one Pd atom on free-standing monolayer 1T-SnS2 with one S vacancy in the upper face was studied in r2SCAN+rVV10 (remark: not checked against measurements), where its permeation barrier across the sheet, referenced to the lowest-energy site equals 1.53 eV.
Within TASK on r2SCAN geometries, SiGe (F-43m) with In on 6.25% of the Ge sites (1.5×10²¹ cm⁻³) (ordered alloy, periodic array of neutral dopants, at the undoped r2SCAN lattice, no spin-orbit coupling) (remark: the same calculation in HSE06 missed its lab check) is found to have a Drude effective mass for an equal density of holes in the rigid bands of the undoped host of 0.321 m0 and an unscreened ħω_p (undoped host, rigid bands, same hole concentration) of 2.51 eV.
the gas-phase reaction MoO2Br2 + Si(NH2)4 → MoO2(NHSi(NH2)3)Br + HBr (second reactant: a molecular model of an amino group; surface modeled: silicon nitride) was studied in ωB97X-D3(BJ), where its R_Mo–Br (reacting bond in reactant 1) equals 2.38 Å, its Mo–Br Mayer bond order in the first reactant (reacting bond) equals 1.03, its first reactant's Hirshfeld charge on molybdenum equals 0.83 e, its H–N bond length (reacting bond, second reactant) equals 1.01 Å and its H–N Mayer bond order in the second reactant (reacting bond) equals 0.95.
Within rev-vdW-DF2, CCC adsorbed on the Ir (111) facet is found to have a q_ads (Bader) of -0.77 e, a change in work function due to adsorption of one adsorbate per 1.03 nm² of -0.13 eV and a wavenumber of the stiffest harmonic adsorbate mode of 1292 1/cm.
Within ωB97M(2)//PBE0-D3(BJ), the gas-phase reaction Hf(OiPr)4 + H2S → Hf(OiPr)3(SH) + iPrOH (remark: not checked against measurements; the saddle lies below the separated products; the barrier from the reactants' complex may be much higher) is found to have a one-step activation enthalpy at 298 K relative to the separated reactants of 7.8 kJ/mol.
a 4-atom Al cluster on a free monolayer of MoS2, with one top S in 16 missing (lowest form found, unreacted with the surface) was studied in HSE06+D3(BJ)//r2SCAN+rVV10 (remark: the same calculation in r2SCAN+rVV10 missed its lab check; each separated part has a vacancy of its own), where its energy per atom to break the cluster up completely into isolated adatoms on the surface equals -0.21 eV and its dissociation energy into adsorbed 2-atom and 2-atom clusters equals -0.96 eV.
Within r2SCAN+rVV10, Al,Ce-codoped m-HfO2 (P21/c), 12.5% Al and 6.25% Ce per cation site, compensating V_O on 3.12% of O sites (stress-free, one quasi-random Hf26Al4Ce2O62 cell) is found to have an effective coordination number of aluminum of 5.1, an average first-shell bond length of Al of 1.892 Å, an effective coordination number of hafnium of 6.5, an average first-shell bond length of Hf of 2.113 Å, an effective coordination number of cerium of 6.3 and an average first-shell bond length of Ce of 2.267 Å.
Within r2SCAN, an Ge atom inserted into amorphous W2N (relaxed from the largest voids, mean over sites) (remark: not checked against measurements; a learned potential made the glass; the glass settled further at some sites) is found to have an E_sol vs. bulk Ge of 0.73 eV.
Within r2SCAN ΔSCF on HSE06 geometries, an O atom (bonded to 3 Al at 1.72 to 1.86 Å; 1.7 Å into the amorphous Al2O3 from the interface) in a stack of Al2O3 on In0.5Ga0.5As(001) (cation-term.) (remark: atoms' shifts narrowly missed their lab check; one small model of the interface; the alloy is an ordered stand-in) is found to have an oxygen 1s binding energy minus its average over the interior of the amorphous Al2O3 layer of -1.15 eV.
Within HSE06, an O vacancy in amorphous In-Ga-Zn oxide (In:Ga:Zn = 1:3:6) (mean over 3 sites with 1 In + 3 Zn around the O site) (remark: a learned potential made the glass; not checked against measurements) is found to have a lowest one-hop vacancy diffusion barrier, q = +2 of 0.79 eV.
gaseous Zn(OH)(acac)⁺ (doublet, cation of: (acetylacetonato)(hydroxo)zinc) was studied in ωB97X-D3(BJ), where its net atomic charge of zinc in the Hirshfeld scheme equals 0.66 e, its Hirshfeld charge on the OH ligand equals -0.26 e, its net Hirshfeld charge on the acetylacetonato ligand equals 0.60 e, its Hirshfeld spin on Zn equals 0.01, its Hirshfeld Nα − Nβ for the hydroxo ligand equals 0.00 and its Hirshfeld spin population on the acetylacetonato ligand equals 0.98.
Within a collision-limit estimate on r2SCAN-D4//PBE0-D3(BJ), the gas-phase reaction Ru(allyl)2(CO)2 → Ru(allyl)2(CO) + CO (remark: not checked against measurements) is found to have an upper bound on log10(k∞/s⁻¹) at 200 °C of -0.5, an upper bound on log10(k∞/s⁻¹) at 300 °C of 2.8 and an upper bound on log10(k∞/s⁻¹) at 400 °C of 5.0.
the gas-phase dissociative electron attachment e⁻ + AsMe2(NCO) → AsMe(NCO)⁻ + CH3 was studied in PBE0-D3(BJ)//ωB97X-D3(BJ) (remark: not checked against measurements), where its thermochemical threshold at 0 K equals 1.39 eV.
the aqueous conversion of [Co(C3H6NO2)(H2O)4]⁺ (octahedral, quartet, ligand bound by 1 amine N and 1 carboxyl O) to [Co(C3H6NO2)(H2O)3]⁺ (trigonal bipyramidal, quartet, ligand bound by 1 amine N and 1 carboxyl O) (balanced by liquid water; ligand, in any protonation state: L-alaninate) was studied in ωB97M-V/SMD//B3LYP-D4 with no outer waters (remark: not checked against measurements), where its standard Gibbs energy change (ΔG°, 25 °C) equals 18.2 kJ/mol.
SiH2Cl2 on AlN(0001), top Al atoms three-quarters NH2-terminated and one-quarter NH3-terminated (coverage 1.00 per nm², intact) was studied in r2SCAN+rVV10 (remark: the slab has an unscreened polarization field), where its d_min(Cl_ads···H_surf), nonbonded equals 2.84 Å, its largest Δd(Si-Cl) on adsorption equals 0.007 Å and its largest Δd(Si-H) on adsorption equals -0.002 Å.
An N atom (in C16H41N4Nb; bonded to H, 2 C and Nb; donating an H bond to O; N-C 1.48 to 1.50 Å, N-Nb 2.29 Å) of reacted Nb(NtBu)(NEt2)3 (turned into C16H41N4Nb (with H2 from the slab, on O)) on α-cristobalite SiO2(101) with 4.9 single silanols per nm² (coverage 0.61 per nm²) was studied in PBEsol ΔSCF on r2SCAN+rVV10 geometries (remark: its lab check passed, but had no case like this; other products may be lower), where its EB(N 1s) (adsorbate-free surface E_vac = 0, calibrated to one experimental line) equals 404.82 eV.
the reaction Hacac* → acac* + H* on Al/Rh-terminated RhAl(110) (Hacac: acetylacetone (enol), acac: acetylacetonate) was studied in optB88-vdW//rev-vdW-DF2 (remark: not checked against measurements), where its energy of reaction with all species adsorbed separately equals -0.59 eV.
Within RPBE//rev-vdW-DF2, NH2-covered Ni(111) (0.85 nm² cell) (remark: not checked against measurements; lies above a mixture of thinner and denser layers in rev-vdW-DF2) is found to have an average formation energy per adsorbate with respect to NH3 and H2 gases, 10.6 adsorbates/nm² of 0.59 eV.
Within binary-encounter-Bethe (BEB) theory on Hartree-Fock orbitals with an ωB97M-V threshold, gaseous FeMe (name: methyliron) (remark: not checked against measurements; Hartree-Fock's electronic state may differ from DFT's) is found to have a maximum total ionisation cross section by electron impact of 6.89 Å² and an incident electron energy at maximum ionization cross section of 65 eV.
fluorine interstitial (F_i) in amorphous In2O3 (Fermi level at the conduction band minimum, against ½F2) was studied in r2SCAN (remark: a learned potential made the glass; not checked against measurements), where its σ(E_f) over sites, q = -1 equals 0.28 eV.
Within r2SCAN, a free-standing 1.06 nm thick (110) film of IrAl (space group Pm-3m) (5 atomic layers, 300 K, current along [001], by projection on atomic spheres) is found to have a relative contribution of atomic layer 1 from the top (aluminum and iridium) to the ballistic conductance of 25.7 %, a relative contribution of atomic layer 2 from the top (aluminum and iridium) to the ballistic conductance of 17.2 % and a relative contribution of atomic layer 3 from the top (aluminum and iridium) to the ballistic conductance of 14.2 %.
The band of the Si-H stretch of SiH2 bonded to two Si (2 modes per cell) at the reacting site after the step Si2H6(g) → Si2H5* + H* (at the two atoms of one dimer (bare Si and bare Si)) on silicon (001) (clean, 2x1 reconstruction) (2.4 nm² cell) was studied in rev-vdW-DF2 (remark: not checked against measurements; the product may have lower forms), where its integrated IR absorption intensity per cell, polarised along the surface normal equals 12 km/mol.
The reaction B-O + H2O → B-OH + H-O of one molecule with one B-O bond in BPSG with an atomic ratio B:P:Si = 3:2:14 (modeled as Si28B6P4O75) (at one 1.36 Å bond picked for a low transition state, with the attacked B bonded to 3 O, and the leaving O to 1 B and 1 Si at an angle of 160° to the bond, at the transition state) was studied in r2SCAN+rVV10 (remark: the glass is a bond-switching model), where its Bader charge on the attacked B atom equals 2.44 e, its Bader effective charge of the departing O atom equals -1.53 e, its AIM charge on the oxygen atom from the reactant molecule equals -1.44 e and its net atomic charge of the transferred H from Bader analysis equals 0.65 e.
An H atom (neighbours Zn at 1.64 Å (which has 3 O); nearest O at 2.53 and 2.71 Å) with the most spin in its sphere at an O vacancy holding two H (charge +1; as two H on metals; the missing O was bonded to 2 Ga and 2 Zn; nearest metals Ga at 1.8 Å, Zn at 2.1 Å, Ga at 2.7 Å, Zn at 3.0 Å and Zn at 3.6 Å) in low-density amorphous InGaZnO4 (5.24 g/cm³) was studied in r2SCAN (remark: a learned potential made the glass; the structure isn't a minimum in HSE06; this form is never the stable one in HSE06), where its spin-up minus spin-down s-electron count in the atomic PAW sphere equals 0.212 electrons.